Computed values

## reaction Ni(iPr-dad)2* → Ni(iPr-dad)* + iPr-dad* on Si-terminated NiSi2(111), iPr-dad: 1,4-diisopropyl-1,4-diazabutadiene
optB88-vdW//rev-vdW-DF2 results
remark: the same calculation in rev-vdW-DF2 missed its lab check; the path may rise further; only an estimate, as no saddle converged
forward activation barrier from the adsorbed reactant: 0.62 eV
transition-state energy referenced to the vapor-phase reactant: -0.87 eV

## C in Fd-3m, vacancy of C next to interstitial H, charge 0, spin 3/2, about C3v symmetry, nucleus: C with 4 C at 1.49 to 1.55 Å, 1.49 Å from the atom with the most spin, mean of 3 alike
r2SCAN on HSE06 geometries results
remark: a state with opposed spins is lower; not HSE06's ground state; in a test radical the isotropic part was over 25% off the all-electron value
isotropic ¹³C hyperfine coupling constant: -7.28 MHz
dipolar ¹³C hyperfine coupling constant T (A∥ = a_iso + 2T): 1.04 MHz

## aqueous cleavage of the Si-O bond of Si(OH)3-OB(OH)3⁻ (a cluster model of borosilicate glass) by HF with H3O⁺, associative reaction path, 1 M etchant as a preformed complex, 3 added explicit waters
ωB97M-V/SMD//B3LYP-D4 results
remark: this method missed its lab check
ΔE_elec of the reactant complex vs. separated reactants: -113.6 kJ mol⁻¹
electronic energy of transition state 1 (silicon–fluorine bond formation) referenced to the infinitely separated reactants: -70.1 kJ mol⁻¹
electronic energy of formation of the first intermediate (adduct) from the isolated reactants: -82.4 kJ mol⁻¹
electronic energy ΔE of the second TS (transfer of H) measured from the separated reactants: -83.2 kJ mol⁻¹
ΔE_elec of INT2 (adduct) vs. separated reactants: -99.9 kJ mol⁻¹
electronic energy of TS3 (H transfer) relative to the separated reactants: -81.7 kJ mol⁻¹

## InGaZnO4 with an amorphous structure, O atom (bonded to 2 In and 2 Zn; 3.81 Å from the defect) at interstitial H (charge -1; as a hydroxyl; nearest metals In at 2.5 Å, Ga at 2.6 Å, Ga at 2.7 Å, In at 2.8 Å and Ga at 2.9 Å)
LAK on r2SCAN geometries results
remark: such values missed their lab check; a learned potential made the glass; metals trap two of the electrons, and in HSE06 such forms are almost never as stable as charge +1
¹⁷O quadrupolar coupling constant C_Q: -3.21 MHz

## ZnSe in F-43m, Ga_Zn at the (111) intrinsic stacking fault, net charge +1 e
HSE06 on r2SCAN geometries results
remark: not checked against measurements
dopant segregation energy at the site closest to the fault plane, taken from the side of the polar fault with the lower dopant energy, negative values meaning segregation is favored: 0.005 eV
dopant segregation energy at the most favorable site near the fault, taken from the side of the polar fault with the lower dopant energy, negative values meaning segregation is favored: -0.005 eV

## a free-standing (110) film of 8 cation layers cut from tetragonal (P42/nmc) HfO2, indexed on a 3.6 × 3.6 × 5.2 Å cell, bare
r2SCAN+rVV10 results
remark: not checked against measurements; it may have no barrier to the lower form; only metastable
longitudinal surface stress along the 5.04 Å edge of the surface cell (negative if compressive): 3.86 N/m
surface stress f⊥ (perpendicular to the 5.04 Å cell edge, positive for tension): 7.29 N/m
unsigned shear surface stress along the cell's 5.04 Å side: 0.02 N/m

## clean (100)-oriented TiN surface, inhibitor layer of N,N-dimethylaniline (bound by PhNMe2 → C8H10N* + ½ H2), surface cell area 1.78 nm²
rev-vdW-DF2//r2SCAN+rVV10 results
remark: r2SCAN+rVV10 missed its lab check on layers' densities and losses; its electronic state is in doubt
differential reaction energy per molecule between coverages of 0 and 0.6 nm⁻²: -0.33 eV
differential reaction energy per molecule between coverages of 0.6 and 1.1 nm⁻²: -0.55 eV
differential reaction energy per molecule between coverages of 1.1 and 1.7 nm⁻²: -0.61 eV
differential reaction energy per molecule between coverages of 1.7 and 2.2 nm⁻²: -0.78 eV
differential reaction energy per molecule between coverages of 2.2 and 2.8 nm⁻²: 1.50 eV

## reaction cyclo[CCCHCHCHCH]* → CHCHCHCCCH* on Si-terminated hexagonal MoSi2(10-11)
harmonic transition-state theory on optB88-vdW//rev-vdW-DF2 results
remark: the same calculation in rev-vdW-DF2 missed its lab check on barriers
log10(kf/s⁻¹) at 200 °C: -6.8
log10(kf/s⁻¹) at 300 °C: -3.4
log10(kf/s⁻¹) at 400 °C: -1.0
decadic logarithm of the backward rate coefficient in s⁻¹ at 300 °C: 2.9

## bare C54-TiSi2(001), Al atom (bonded to O and 2 C, and to Si and 2 Ti of the surface) of intact adsorbed AlMe2(OiPr), coverage 0.64 per nm²
r2SCAN+rVV10 results
remark: the thin slab distorts; the surface is metastable, as it has a lower form; a bond of the surface opens
height relative to the topmost heavy atom of the surface before adsorption: 1.4 Å

## gas-phase dissociation GaMe2(SiCl3) → GaMe2 + SiCl3
ωB97M-V//ωB97X-D3(BJ) results
remark: not checked against measurements
bond dissociation energy at 0 K: 3.14 eV

## 4H-SiC in P63mc, Cd on Si's site, 4H polytype, hexagonal (h) Si site, charge -2, no free-carrier scattering, averaged over directions
r2SCAN + T-matrix and Boltzmann transport results
remark: this method missed its lab check on dopants that give free carriers; the defect's scattering is probably a little low; rough, as it's largely extrapolated to long waves
lattice thermal conductivity at 300 K for a defect concentration of 1 × 10²¹ cm⁻³: 55.9 W m-1 K-1

## monoclinic ZrO2, Cl_O–Y_Zr center, charge state +4, 3-fold coordinated O site, C1 symmetry
r2SCAN results
remark: the structure may be metastable in r2SCAN; may depend on the cell's size and k-points
mean separation of the defect's chlorine atom from 2 neighbouring oxygen atoms: 1.855 Å
net μ_spin: 0 Bohr magnetons